Computed values

With HSE06 hybrid DFT, we obtain for a Hf monovacancy adjacent to H at an interstitial site in monoclinic HfO2 (space group P21/c) (lowest-energy structure taken separately for each charge) (remark: it may have changed its form; not checked against measurements) a (-1/-3) charge transition level above the VBM at -1% strain under uniaxial stress along [100] of 1.848 eV.